| Formula | Space group | Theory | Remark | CBM effective mass [m0] |
|---|---|---|---|---|
| monoclinic SrBa<sub>2</sub>PbTe<sub>4</sub> | #10 | TASK | doubtful | 0.39 |